DFT (r2SCAN) gives the Ba1 Pd1 Te1 (100) surface (I4$_{1}$md) (film thickness 9.2 Å) a γ$_{surf}$ of 0.77 J/m^2.
SevenNet-0 (machine-learned potential) predicts that the (10-10) surface of Hf2N (P-3m1) (11.1 Å film) has a γ$_{surf}$ of 2.00 J/m^2.
DFT (PBEsol) gives the H1 Na1 Sb2 Sr3 (100) surface (Immm) (film thickness 9.4 Å) a γ$_{surf}$ of 0.81 J/m^2.
DFT (PBEsol) predicts that the Cr3 N1 (11-20) surface (P6$_{3}$22) (film thickness 4.6 Å) (remark: doubtful: this method may have relaxed the cell to another structure than the given one) has a γ$_{surf}$ of 3.06 J/m^2.
MACE-MPA-0 (machine-learned potential) gives the (001) surface of Au5Ag2In3 (C2/c) (10.3 Å film) a γ$_{surf}$ of 0.63 J/m^2.
DFT (r2SCAN) predicts that the Cu2 Hg1 In2 S5 (010) surface (Cm) (film thickness 5.9 Å) has a γ$_{surf}$ of 0.55 J/m^2.
DFT (PBEsol) predicts that the Au8 V1 (001) surface (I4/mmm) (film thickness 8.0 Å) (remark: not the ground state) has a γ$_{surf}$ of 1.34 J/m^2.
hybrid DFT (HSE06) predicts that the (101) surface of AgTaO3 (P4/mbm) (9.6 Å film) has a γ$_{surf}$ of 0.76 J/m^2.
MS-PBEl gives the In6 P1 Sb5 (100) surface (C2) (film thickness 20.4 Å) (remark: doubtful: it includes the strain energy of another functional's geometry) a γ$_{surf}$ of 0.36 J/m^2.
hybrid DFT (HSE06) predicts that the Fe4 Ga1 Zn1 (110) surface (C2/m) (film thickness 14.0 Å) (remark: doubtful: it includes the strain energy of another functional's geometry) has a γ$_{surf}$ of 1.77 J/m^2.
DFT (r2SCAN) gives the Mg1 O2 Zn1 (100) surface (Pmma) (film thickness 19.1 Å) a γ$_{surf}$ of 0.96 J/m^2.
HISS gives the Ir2 Ni1 (001) surface (Pnma) (film thickness 3.9 Å) (remark: doubtful: it includes the strain energy of another functional's geometry) a γ$_{surf}$ of 1.73 J/m^2.
hybrid DFT (HSE06) gives the C1 Ga1 Ti3 (100) surface (P4/mbm) (film thickness 11.6 Å) (remark: doubtful: it includes the strain energy of another functional's geometry) a γ$_{surf}$ of 2.43 J/m^2.
SevenNet-0 (machine-learned potential) predicts that the As1 Au2 Ca2 Sb1 (11-20) surface (P3m1) (film thickness 9.0 Å) (remark: doubtful) has a γ$_{surf}$ of 0.39 J/m^2.
DFT (PBEsol) gives the (001) surface of Hf2Zr2N3 (C2/m) (10.8 Å film) a γ$_{surf}$ of 2.19 J/m^2.
EAM (force field) gives the (110) surface of Zr4FeCu3 (P4/mmm) (6.8 Å film) a γ$_{surf}$ of 2.12 J/m^2.
TM gives the (010) surface of Au8Ag3Al2 (Cmmm) (22.4 Å film) (remark: doubtful: it includes the strain energy of another functional's geometry) a γ$_{surf}$ of 1.34 J/m^2.
WC predicts that the Al8 Ti1 (100) surface (I4/mmm) (film thickness 8.6 Å) (remark: doubtful: it includes the strain energy of another functional's geometry) has a γ$_{surf}$ of 1.09 J/m^2.
PET-OMat-S (machine-learned potential) gives the Al4 Co2 Cu1 Ru1 (100) surface (I4/mmm) (film thickness 7.9 Å) a γ$_{surf}$ of 1.92 J/m^2.
HSE12 predicts that the (11-20) surface of AlB3N4 (R3m) (4.0 Å film) (remark: doubtful: it includes the strain energy of another functional's geometry) has a γ$_{surf}$ of 2.03 J/m^2.
PET-MAD-S 1.6 (machine-learned potential) predicts that the In1 P1 Sr1 (100) surface (Pnma) (film thickness 3.7 Å) has a γ$_{surf}$ of 0.65 J/m^2.
r2SCAN+D3(BJ)-ATM predicts that the Ag1 Al1 Y1 (11-20) surface (P-6m2) (film thickness 11.4 Å) (remark: doubtful: the cells may differ in a second way, such as a distortion that only some of them made, so their differences needn't come from the stated change) has a γ$_{surf}$ of 1.48 J/m^2.
DFT (LDA) gives the (100) surface of Ba2Pt2In (C2/c) (10.1 Å film) (remark: doubtful: it includes the strain energy of another functional's geometry) a γ$_{surf}$ of 0.99 J/m^2.
DFT (r2SCAN) gives the (001) surface of Sc6Rh5Ge (Immm) (20.5 Å film) a γ$_{surf}$ of 1.66 J/m^2.